Simulation summary

With DFT-LDA, we obtain for Mg2CdZnO4 (P3m1) (at 3 GPa) a lowest optical-branch frequency at the BZ center (negative for an imaginary mode) of 52.33 cm-1. With DFT (PBE), we obtain for rhombohedral B2NP (R3m, no. 160) ((0001) biaxial strain, ε = +1%) a lowest optical-branch frequency at the BZ center (negative for an imaginary mode) of 300.6 cm-1. With MACE-MPA-0 (machine-learned potential), we obtain for 4H-GeC (P63mc) (+2% biaxial strain in the (0001) plane) a lowest optical-branch frequency at the BZ center (negative for an imaginary mode) of 109.3 cm-1. With PBE+D3(BJ), we obtain for cubic RbPbBr3 (Pm-3m, no. 221) (using the RbCdBr3 cell parameters) a lowest optical-branch frequency at the BZ center (negative for an imaginary mode) of -30.37 cm-1. With MACE-MPA-0 (machine-learned potential), we obtain for monoclinic ZnSnGe2O7 (C2, no. 5) a lowest optical-branch frequency at the BZ center (negative for an imaginary mode) of -55.25 cm-1. With PET-OMAD-S (machine-learned potential), we obtain for tetragonal BAl2N2As (I-4m2, no. 119) a lowest optical-branch frequency at the BZ center (negative for an imaginary mode) of -105.6 cm-1. Calculations on MgCo4O5 (I-4) with rigid-ion Morse (force field) yield a lowest optical-branch frequency at the BZ center (negative for an imaginary mode) of 161.0 cm-1. Calculations on hexagonal Ta4InAlC2 (P-6m2, no. 187) with PET-OMat-S (machine-learned potential) yield a lowest optical-branch frequency at the BZ center (negative for an imaginary mode) of 55.39 cm-1. Calculations on monoclinic Sn6Ge5Si (Cm, no. 8) with PET-OMat-S (machine-learned potential) yield a lowest optical-branch frequency at the BZ center (negative for an imaginary mode) of 32.72 cm-1. With MACE-MPA-0 (machine-learned potential), we obtain for monoclinic Mg3SnZn2O6 (Cm, no. 8) a lowest optical-branch frequency at the BZ center (negative for an imaginary mode) of 57.09 cm-1. With PET-OMat-S (machine-learned potential), we obtain for SbNi2AlO6 (R3) a lowest optical-branch frequency at the BZ center (negative for an imaginary mode) of 181.8 cm-1. With PET-MAD-S 1.6 (machine-learned potential), we obtain for monoclinic Cd5Pb3Te8 (Cm, no. 8) a lowest optical-branch frequency at the BZ center (negative for an imaginary mode) of 13.88 cm-1. With PET-OMat-S (machine-learned potential), we obtain for hexagonal LiNbF3 (P6_3/mmc, no. 194) a lowest optical-branch frequency at the BZ center (negative for an imaginary mode) of 39.52 cm-1. With PBE+D3(BJ), we obtain for trigonal Se (P3_121, no. 152) (under +2.4% shear between [0001] and [11-20]) a lowest optical-branch frequency at the BZ center (negative for an imaginary mode) of 125.8 cm-1. Calculations on TiN (under +5.4% shear between [110] and [001]) with PET-OMAD-S (machine-learned potential) yield a lowest optical-branch frequency at the BZ center (negative for an imaginary mode) of 520.4 cm-1. Calculations on rock salt LaAs (uniaxial strain ε = +1% along [110]) with DFT (PBEsol) yield a lowest optical-branch frequency at the BZ center (negative for an imaginary mode) of 124.9 cm-1.